{"compound": "amorphous In-Ga-O with In:Ga = 1:2", "system": "O atom (bonded to 3 Ga; 3.56 Å from the defect) at an O vacancy holding one H (charge -1; as H on metal; the missing O was bonded to 1 In and 2 Ga; nearest metals Ga at 1.8 Å, In at 2.1 Å, Ga at 2.4 Å, In at 3.0 Å and Ga at 3.6 Å)", "method": "r²SCAN", "remark": "not checked against measurements; a learned potential made the glass; it may ionize in a larger cell; metals trap two of the electrons, and in HSE06 such forms are almost never as stable as charge +1; without the cell's charged background, about 0.2 eV higher per unit of positive charge; with the core hole its sign may differ", "initial-state O 1s core-level shift (CLS) from the mean O binding energy in the defect-free film [eV]": -0.28, "defect-induced initial-state shift in the O 1s binding energy of the same atom [eV]": -0.02}